Computed values

WTaO4 (space group Pmn21), (100) surface plane, film thickness 6.9 Å by DFT (r2SCAN) → D(E) averaged from about 0.2 eV below to about 0.2 eV above E_F 0.156 states/eV per atom
Al5Co4Nb (space group P4/mmm), (110) surface plane, film thickness 4.0 Å by DFT (r2SCAN) (remark: doubtful) → D(E) averaged from about 0.2 eV below to about 0.2 eV above E_F 0.859 states/eV per atom
Pb2AlZr5 (space group I4/mcm) by MACE-MPA-0 (machine-learned potential) → elastic tensor component C44 37.27 GPa, isotropic Poisson ratio (VRH) 0.295, longitudinal sound velocity v_l (polycrystalline) 4.415 km/s, v_t (polycrystal) 2.381 km/s, Debye temperature Θ_D from the average sound velocity 279.8 K
V3C2 (space group R-3c), (0001) surface plane, film thickness 9.1 Å by DFT (r2SCAN) → average nearest-neighbor distance 1.960 Å, extent of the slab's atomic coordinates along the surface normal 8.606 Å, closest atom–atom distance 1.900 Å
NbInO3, neutral In vacancy (V_In) in a sheet, 30-atom simulation cell by HISS (remark: doubtful) → electron affinity 4.33 eV
Sc3Pd2AlGa3 (space group P-6) by SevenNet-0 (machine-learned potential) → mean atomic volume 17.9 Å³ per atom
BiBa5As2 (space group I4/mcm), neutral Bi vacancy (V_Bi), 32-atom host supercell, chemical potentials taken from the elemental phases by DFT-PBEsol (remark: doubtful: it relaxed to a cell whose proportions differ from the given one's by over 8%) → formation energy 3.36 eV
SnCu2Cl6, sheet by DFT (LDA) → valence band maximum below the vacuum level 6.41 eV